When KNaHgSe2 (P2/c, monoclinic) is calculated with r2SCAN+rVV10, the mean Bader basin volume (K) is 23.6 Å³, the mean Bader basin volume (Na) is 9.8 Å³, the mean Bader basin volume (Hg) is 32.4 Å³ and the mean Bader basin volume (Se) is 44.1 Å³. When VFe3Ni4 (I4/mmm, tetragonal) is calculated with DFT-r2SCAN, the resistivity times mean free path along worst axis is 16.7 ×10⁻¹⁶ Ω m² and the spin polarisation of current is -7 %. When U3Cu3Sb4 (I-43d, cubic) is calculated with DFT-r2SCAN, the sizes of spin moments (with spin-orbit coupling, U) is 2.45 μB. We ran DFT-r2SCAN on Rh3Sn (P63/mmc, hexagonal) and found that its nearest neighbours (Rh–Rh) is 2.73 Å and its nearest neighbours (Rh–Sn) is 2.78 Å. We ran DFT-r2SCAN on Ag3AuIn3O8 (P-1, triclinic) and found that its energy of formation is -0.9 eV/atom. We ran DFT-r2SCAN on Ti2AuAl3 (R-3m, rhombohedral) and found that its interband ε2 (0.5 eV) is 54, its interband ε2 (0.75 eV) is 40, its interband ε2 (1 eV) is 31, its interband ε2 (1.25 eV) is 26, its interband ε2 (1.5 eV) is 23 and its interband ε2 (2 eV) is 21. When YSc2IrO8 (Cmmm, orthorhombic) is calculated with DFT-r2SCAN, the states at the Fermi level per eV per atom of its element (Y 4d) is 0.017, the states at the Fermi level per eV per atom of its element (Sc 3d) is 0.026, the states at the Fermi level per eV per atom of its element (Ir 5d) is 0.65 and the states at the Fermi level per eV per atom of its element (O 2p) is 0.17. When CsCu2TcBr8 (C2/m, monoclinic) is calculated with DFT-HSE06, the computed band gap is 0.3 eV. We ran r2SCAN+rVV10 on CsHg2AuBr8 (P-1, triclinic) and found that its nearest neighbours (Au–Br) is 2.46 Å, its nearest neighbours (Hg–Br) is 2.47 Å and its nearest neighbours (Cs–Br) is 3.54 Å. We ran r2SCAN+U on Rb2NaPuCl6 (P21/c) and found that its nearest neighbours (Pu–Cl) is 2.71 Å, its nearest neighbours (Na–Cl) is 2.77 Å and its nearest neighbours (Rb–Cl) is 3.32 Å. When ScHf3Zr3N8 (R-3m) is calculated with DFT-r2SCAN, the computed band gap with spin-orbit coupling is 0.00 eV. We ran DFT-r2SCAN on Ta2W4Mo (R-3m, rhombohedral) and found that its field gradient Vzz (Mo) is -1.51 ×10²¹ V/m², its field gradient's asymmetry (Mo) is 0.00, its quadrupole coupling size (Mo) is 0.803 MHz and its highest NQR line (Mo) is 0.241 MHz.